rev-vdW-DF2 run on α-cristobalite SiO2(101) surface with 4.9 single silanol groups per nm², band of the Al-O stretch of O bonded to Al and Hf (mixed with the Hf-O stretch of OH bonded to Hf; one mode per cell) at the reacting site after the step Hf-O-H* + AlMe3 → Hf-O-AlMe2* + CH4 (earlier: HfCl4 binds at O-H and loses Cl as HCl, then H2O replaces the grafted group's Cl with OH, releasing HCl (three times)), 1.6 nm² cell (remark: not checked against measurements; the product may have lower forms; less sure, as it couples to atoms that were held) finished: absolute IR intensity A per cell (E-field perpendicular to the surface) = 6.2 km/mol